First-principles data

* In3Ga5Sb8 (P-4m2), neutral In vacancy (site 2 of 2), 32-atom cell, from the pure elements: optPBE-vdW (remark: doubtful: it includes the strain energy of another functional's geometry) defect formation energy 0.81 eV
* tetragonal TiTaMoAl (P4mm, #99), (110) surface plane, d_slab = 6.9 Å: r2SCAN mean nearest-neighbour distance 2.706 angstrom, slab thickness between the outermost nuclei 4.890 angstrom, minimum atomic pair distance r_min 2.649 angstrom
* orthorhombic Sr2CuSO2 (Immm, #71): MACE-MPA-0 (machine-learned potential) atomic volume 18.4 Å3/atom
* tetragonal Li2BeSiTe4 (I-4, #82), magnesium substitutional on beryllium, site fraction 1/4: DSH calculated largest gap near EF 2.527 eV, calculated HOMO-LUMO gap 2.527 eV
* orthorhombic MgLaNO (Pmc2_1, #26): HSE06 calculated largest gap near EF 2.056 eV, calculated HOMO-LUMO gap 2.056 eV
* tetragonal U2PtC2 (I4/mmm, #139): r2SCAN DOS near EF (about ±0.2 eV) 0.730 states/eV per atom, spin polarization P close to the Fermi level 39.26 %, maximum site-projected spin moment 1.505 μB
* Ga3Al3B2P8 (R3m): PBEsol K0 96 GPa
* BaSnS3 (Pnma), (001) surface, 21.8 Å film: HSE06 calculated band gap 1.83 eV
* K5AuP2 (R-3m), (11-20) surface, 8.3 Å film: PBEsol mean nearest-neighbour distance 2.896 angstrom, slab thickness between the outermost nuclei 6.360 angstrom, minimum atomic pair distance r_min 2.369 angstrom
* rhombohedral Sc7CBr12 (R3, #146): vdW-DF3-opt1 (remark: doubtful: a missing or small moment may come from starting with too little spin, or none) DOS near EF (about ±0.4 eV) 0.416 states/eV per atom
* Sr6N2BiSb (Fm-3m): r2SCAN unit-cell parameter a 10.43 angstrom
* hexagonal BaZnGa (P-6m2, #187), lithium substitutional on gallium, site fraction 1/8: r2SCAN DOS near EF (about ±0.4 eV) 0.761 states/eV per atom
* cubic CuAl7 (Fm-3m, #225), silver substitutional on copper, doped with 12.5% silver: HSE06 (remark: doubtful: the k-mesh, or the interpolation on it, may be too coarse) DOS near EF (about ±0.4 eV) 0.308 states/eV per atom
* Si3CSn2 (Cm), neutral Si vacancy (site 3 of 3), 36-atom cell: MS-B86bl DOS near EF (about ±0.4 eV) 0.195 states/eV per atom
* vacancy-ordered double perovskite Rb2SnBr6 (Fm-3m, #225): HSE06 calculated band gap 2.58 eV
* monoclinic KCaBrI2 (P2_1/m, #11), (010) surface plane, d_slab = 6.9 Å: HSE06 EA 2.16 eV